{"formula": "a parallel bilayer of MgBr2 on SnSe2 in AbC AbC stacking", "case": "sites lettered from the bottom, anions in capitals, strained to a common lattice", "xc": "r²SCAN+rVV10", "remark": "not checked against measurements", "distance from the top atomic plane of the lower layer to the bottom atomic plane of the upper layer [Å]": 3.277, "electrostatic potential jump from the vacuum below to the vacuum above [mV]": 123.9, "in-plane rigid-layer mode frequency [1/cm]": 14.3, "rigid-layer breathing mode frequency [1/cm]": 28.3, "electron transfer from the bottom layer to the top layer [×10¹² cm⁻²]": -3.21}
{"formula": "amorphous HfO2 on amorphous InGa3Zn2O8", "case": "O atom (bonded to 1 H at 0.97 Å, 1 Zn at 2.00 Å, 1 In at 2.13 Å and 1 Hf at 2.37 Å; bonded to the added H; 0.1 Å into the amorphous InGa3Zn2O8 from the interface) at a Ga vacancy with added 3 H (charge +3; spin moment 1 μB; 2.4 Å into the amorphous InGa3Zn2O8 from the interface) in a stack", "xc": "HSE06 ΔSCF", "remark": "atoms' shifts narrowly missed their lab check; one small model of the interface; the mean of any spin-split line; includes a wider rearrangement of the stack; an unsure alignment; atoms move off their sites", "O 1s chemical shift from the average binding energy in the bulk-like region of the amorphous InGa3Zn2O8 in the absence of the defect [eV]": 2.04}
{"formula": "4H-SiC", "case": "pair made of a Si-on-C antisite and a vanadium dopant on a Si site, most stable configuration of each charge state", "xc": "HSE06 hybrid DFT", "remark": "not checked against measurements", "ΔE^f (q = 0, hydrostatic, ΔV/V0 = -1.5%) [meV]": 363, "ΔE^f (q = 0, hydrostatic, ΔV/V0 = +1.5%) [meV]": -355, "change in defect formation energy at -2% biaxial strain in the (001) plane for charge state 0 [meV]": 1125, "change in defect formation energy at +2% biaxial strain in the (001) plane for charge state 0 [meV]": -1088, "E_form(ε = -1%) − E_form(ε = 0), uniaxial σ ∥ [100], q = 0, lowest-energy orientation [meV]": 214, "E_form(ε = +1%) − E_form(ε = 0), uniaxial σ ∥ [100], q = 0, lowest-energy orientation [meV]": -223}
{"formula": "bare AlN(10-10)", "case": "C atom (bonded to H and 2 C, and to Al of the surface; C-C 1.41 to 1.48 Å, C-surface Al 2.31 Å) of adsorbed Pt(MeCp)Me3 (with a ligand detached from its metal), coverage 1.08 per nm²", "xc": "r²SCAN+rVV10", "remark": "partly dissociated, with a bond stretched by over 18%", "interatomic distance between bonded C and H atoms [Å]": 1.10, "vertical offset Δz from the highest non-H atom of the pre-adsorption surface [Å]": 1.9}